the gas-phase reaction Nb(NMe2)5 → Nb(NMe2)4 + NMe2 was studied in r²SCAN-D4//PBE0-D3(BJ) (remark: not checked against measurements), where its bond-breaking enthalpy at 298 K equals 212.9 kJ/mol.

Within ωB97M(2)//PBE0-D3(BJ), the gas-phase reaction P(OH)2 → P(OH) + OH (remark: not checked against measurements) is found to have a bond-breaking enthalpy at 298 K of 398.9 kJ/mol.

the gas-phase reaction TaF3Cl2 → TaF2Cl2 + F was studied in CCSD(T)//PBE0-D3(BJ), where its bond-breaking enthalpy at 298 K equals 556.1 kJ/mol.

the gas-phase reaction RhCl(CO)2 → Rh(CO)2 + Cl was studied in ωB97M-V//PBE0-D3(BJ) (remark: not checked against measurements), where its bond-breaking enthalpy at 298 K equals 359.8 kJ/mol, its ΔG (298 K, 1 bar) equals 320 kJ/mol, its ΔG (500 K, 1 bar) equals 291 kJ/mol and its ΔG (700 K, 1 bar) equals 263 kJ/mol.

Within CCSD(T)//PBE0-D3(BJ), the gas-phase reaction LaCp3(SMe2) → LaCp3 + Me2S (remark: not checked against measurements) is found to have a bond-breaking enthalpy at 298 K of 72.1 kJ/mol.

the gas-phase reaction Hf(SH)4 → Hf(SH)3 + SH was studied in r²SCAN-D4//PBE0-D3(BJ) (remark: not checked against measurements), where its bond-breaking enthalpy at 298 K equals 394.4 kJ/mol.

Within ωB97M(2)//PBE0-D3(BJ), the gas-phase reaction Ti(MeCp)(OiPr)3 → Ti(MeCp)(OiPr)2 + OiPr (remark: not checked against measurements) is found to have a bond-breaking enthalpy at 298 K of 377.9 kJ/mol.

the gas-phase reaction Ni(CO)3(PMe3) → Ni(CO)3 + PMe3 was studied in r²SCAN-D4//PBE0-D3(BJ) (remark: this method missed its lab check), where its bond-breaking enthalpy at 298 K equals 159.0 kJ/mol.

Within PBE0-D3(BJ), the gas-phase reaction Si(NMe2)3(OtBu) → Si(NMe2)2(OtBu) + NMe2 (remark: not checked against measurements) is found to have a bond-breaking enthalpy at 298 K of 393.2 kJ/mol and a ΔS of reaction at T = 298 K and p = 1 bar of 214 J/(mol K).

Within PBE0-D3(BJ), the gas-phase reaction Y(OMe)3 → Y(OMe)2 + OMe (remark: not checked against measurements) is found to have a bond-breaking enthalpy at 298 K of 432.8 kJ/mol and a ΔS of reaction at T = 298 K and p = 1 bar of 139 J/(mol K).

the gas-phase reaction BiH2(NHtBu) → BiH2 + NHtBu was studied in ωB97M-V//PBE0-D3(BJ) in PySCF (remark: not checked against measurements), where its bond-breaking enthalpy at 298 K equals 185.9 kJ/mol.

the gas-phase reaction VCl3(NHMe) → VCl3 + NHMe was studied in ωB97M(2)//PBE0-D3(BJ) (remark: not checked against measurements), where its bond-breaking enthalpy at 298 K equals 304.4 kJ/mol.

the gas-phase reaction Ga(nPr)3 → Ga(nPr)2 + nPr was studied in r²SCAN-D4//PBE0-D3(BJ) (remark: not checked against measurements), where its bond-breaking enthalpy at 298 K equals 273.1 kJ/mol.

the gas-phase reaction MoI3 → MoI2 + I was studied in r²SCAN-D4//PBE0-D3(BJ), where its bond-breaking enthalpy at 298 K equals 255.9 kJ/mol.

the gas-phase reaction Hf(iBu)(NMe2)3 → Hf(NMe2)3 + iBu was studied in r²SCAN-D4//PBE0-D3(BJ) (remark: not checked against measurements), where its bond-breaking enthalpy at 298 K equals 290.5 kJ/mol.

Within CCSD(T)//PBE0-D3(BJ), the gas-phase reaction SnCl3(NHMe) → SnCl3 + NHMe (remark: not checked against measurements) is found to have a bond-breaking enthalpy at 298 K of 276.4 kJ/mol.

the gas-phase reaction ZnEt2(OMe2) → ZnEt2 + Me2O was studied in PBE0-D3(BJ) (remark: not checked against measurements; a ligand is only loosely held), where its bond-breaking enthalpy at 298 K equals 24.0 kJ/mol and its ΔS of reaction at T = 298 K and p = 1 bar equals 154 J/(mol K).

Within ωB97M-V//PBE0-D3(BJ), the gas-phase reaction SiF3(OtBu) → SiF2(OtBu) + F is found to have a bond-breaking enthalpy at 298 K of 686.8 kJ/mol, a ΔG (298 K, 1 bar) of 642 kJ/mol, a ΔG (500 K, 1 bar) of 612 kJ/mol and a ΔG (700 K, 1 bar) of 581 kJ/mol.

the gas-phase reaction SiCl3(NEtMe) → SiCl3 + NEtMe was studied in PBE0-D3(BJ) (remark: not checked against measurements), where its bond-breaking enthalpy at 298 K equals 383.2 kJ/mol and its ΔS of reaction at T = 298 K and p = 1 bar equals 190 J/(mol K).

Within r²SCAN-D4//PBE0-D3(BJ), the gas-phase reaction Fe(C2H4)(CO)4 → Fe(CO)4 + C2H4 (remark: this method missed its lab check; a ground state's spin is unsure) is found to have a bond-breaking enthalpy at 298 K of 135.5 kJ/mol.

Within CCSD(T)//PBE0-D3(BJ), the gas-phase reaction Ca(tfac)2 → Ca(tfac) + tfac (tfac: trifluoroacetylacetonato) (remark: not checked against measurements) is found to have a bond-breaking enthalpy at 298 K of 533.3 kJ/mol.

Within r²SCAN-D4//PBE0-D3(BJ), the gas-phase reaction GeCl2(NH3) → GeCl2 + NH3 (remark: not checked against measurements) is found to have a bond-breaking enthalpy at 298 K of 88.7 kJ/mol.

Within r²SCAN-D4//PBE0-D3(BJ), the gas-phase reaction SiH3(NsBu2) → SiH2(NsBu2) + H is found to have a bond-breaking enthalpy at 298 K of 350.8 kJ/mol.

the gas-phase reaction HfCp(OMe)3 → HfCp(OMe)2 + OMe was studied in r²SCAN-D4//PBE0-D3(BJ) (remark: not checked against measurements), where its bond-breaking enthalpy at 298 K equals 442.7 kJ/mol.